When Nb2Si3C5 [R3m] (-2% uniaxial strain along [0001]) is calculated with DFT-PBEsol, the mean transverse strain is 0.467 %. We ran DFT-PBE on ZnMg2O3 [P-3m1, #164] (-3.6% [0001] uniaxial strain) and found that its mean transverse strain is 0.803 %. When NbTaLi2O6 [R3, #146] (-1.2% [11-20] uniaxial strain) is calculated with DFT-PBEsol, the mean transverse strain is 0.267 %. We ran DFT-PBE on Ni9Pt2Fe [P4/mmm, #123] (+2% [001] uniaxial strain) and found that its mean transverse strain is -0.721 %.